- tetragonal CaCeP2 [No. 141], wavelength: 850, thickness: 1500, diameter: 20, bias: 2, gap: HSE06, bands: hse06: AMSET (on HSE06's bands) electron mobility in the photodiode 67.1 cm²/Vs, hole mobility in the photodiode 37.1 cm²/Vs
- monoclinic AlLiN4Si2 [No. 7], wavelength: 193, thickness: 2000, diameter: 80, bias: 5, gap: HSE06, bands: semilocal: AMSET (on r2SCAN's bands) electron mobility in the photodiode 510.9 cm²/Vs, hole mobility in the photodiode 50.6 cm²/Vs
- LaGaSnO5 [Pbam], wavelength: 193, thickness: 1200, diameter: 40, bias: 3, gap: HSE06, bands: semilocal: AMSET (on r2SCAN's bands) electron mobility in the photodiode 108.9 cm²/Vs, hole mobility in the photodiode 4.0 cm²/Vs
- orthorhombic BrHgI [No. 36], wavelength: 355, thickness: 2000, diameter: 50, bias: 3, gap: HSE06, bands: semilocal: AMSET (on r2SCAN's bands) electron mobility in the photodiode 5.4 cm²/Vs, hole mobility in the photodiode 2.8 cm²/Vs
- monoclinic Ga2MgSe2Te2 [No. 5], wavelength: 430, thickness: 400, diameter: 20, bias: 0.8, gap: HSE06, bands: semilocal: AMSET (on r2SCAN's bands) electron mobility in the photodiode 142.0 cm²/Vs, hole mobility in the photodiode 64.7 cm²/Vs
- monoclinic Cl3CsGe [No. 14]: AMSET (on r2SCAN's bands) electron mobility in the photodiode 6.9 cm²/Vs, hole mobility in the photodiode 2.5 cm²/Vs
- monoclinic Al32O47 [No. 5], wavelength: 193, thickness: 2000, diameter: 50, bias: 3, gap: HSE06, bands: semilocal: AMSET (on r2SCAN's bands) electron mobility in the photodiode 264.0 cm²/Vs, hole mobility in the photodiode 17.0 cm²/Vs
- MgIn2Te4 [R-3m], wavelength: 850, thickness: 1500, diameter: 30, bias: 3, gap: HSE06, bands: hse06: AMSET (on HSE06's bands) electron mobility in the photodiode 525.7 cm²/Vs, hole mobility in the photodiode 26.8 cm²/Vs
- orthorhombic Ga2O9Sc4 [No. 36], wavelength: 213, thickness: 1200, diameter: 40, bias: 3, gap: HSE06, bands: semilocal: AMSET (on r2SCAN's bands) electron mobility in the photodiode 91.9 cm²/Vs, hole mobility in the photodiode 7.5 cm²/Vs
- alpha-Al2O4Sr: AMSET (on r2SCAN's bands) electron mobility in the photodiode 21.7 cm²/Vs, hole mobility in the photodiode 0.5 cm²/Vs
- tetragonal MgN2Sn [No. 83], wavelength: 470, thickness: 500, diameter: 20, bias: 1.2, gap: HSE06, bands: semilocal: AMSET (on r2SCAN's bands) electron mobility in the photodiode 820.8 cm²/Vs, hole mobility in the photodiode 47.2 cm²/Vs
- MgAl2S4 [R-3m]: AMSET (on r2SCAN's bands) electron mobility in the photodiode 59.8 cm²/Vs, hole mobility in the photodiode 6.1 cm²/Vs